First-principles data

Formula & Space group & Case & Theory & Volume [Å³/atom] \\
\hline
CaYF$_5$ & P4/mmm & - & DFT-r2SCAN & 12 \\
Er$_2$Rh$_3$Zn & P-3m1 & - & DFT-PBEsol & 17 \\
ScMgCu & P-62m & non-spin-polarized & DFT-r2SCAN & 19 \\
Na$_4$CO$_4$ & I-42m & - & DFT-PBE & 15 \\
TiVO4 & Cm & - & r2SCAN+rVV10 & 11 \\
Mn2CuH5 & Imm2 & - & DFT-r2SCAN & 7 \\
Sr2MnFeO6 & Fm-3m & - & DFT-r2SCAN & 11 \\
LiLu$_2$SbO$_6$ & P2$_1$/c & - & DFT-HSE06 & 12 \\
CsNaFeO3 & C2/c & - & r2SCAN+U & 15 \\
AuGaCl$_4$ & P-42c & - & DFT-r2SCAN & 29 \\
CaRe2O8 & P-3m1 & - & optB86b-vdW & 16 \\
MnNiBeGa & F-43m & - & DFT-r2SCAN & 12 \\